First-principles data

crystal & space group & functional & remark & energy of mixing from Na2CO3 and Li2CO3 in the P63/mmc structure [meV/atom] \\
\hline
Na₃LiC₂O₆ & P6̄m2 & HSE06 & doubtful: the cell and its end members may not have kept one structure & 38.02 \\